Q: What does WC give for PbZn$_2$O$_3$ (Immm)?
A: The CBM effective mass is 0.93 m0.